When hexagonal NbMo3S8 (P-6m2, hexagonal) (+1.5% uniaxial strain along [0001], other dimensions held) is calculated with PBE+D3(BJ), the calculated band gap is 0.00 eV.
When monoclinic ordered GeS0.5Se0.25Te0.25 (Pm, monoclinic) is calculated with rev-vdW-DF2, the electron effective mass is 0.30 m_e.
When trigonal ordered In0.5Al0.5N (P3m1, trigonal) is calculated with GW (G0W0 from PBE), the calculated band gap is 1.68 eV. As measured, In0.5Al0.5N (alloy, wurtzite, P63mc) has an optical gap of 2.56 eV (film, sputtered on sapphire, degenerate n-type 10^20-10^21 cm-3, Burstein-Moss shifted).
When tetragonal CoCuAl2 (P4/mmm, tetragonal) (-3% uniaxial strain along [001]) is calculated with DFT-PBE, the lattice constant a is 2.920 Å, the lattice constant c is 5.828 Å, the density is 5.896 g/cm³, the mean distance to the nearest neighbour is 2.503 Å, the shortest distance from Al to its first shell of neighbours is 2.478 Å and the longest distance from Al to its first shell of neighbours is 3.087 Å.